At the rev-vdW-DF2 level, CdSn3S4 [No. 12] shows a mean first-shell distance at the S site of 2.780 angstrom.
According to DFT-LDA, FeRuS4 [No. 10] has a mean first-shell distance at the S site of 2.247 angstrom.
At the GGA-PBE level, WHfS4 [No. 7] shows a mean first-shell distance at the S site of 2.542 angstrom.
According to PBE+D3(BJ), Ga4GeS8 [C2/m] has a mean first-shell distance at the S site of 2.380 angstrom.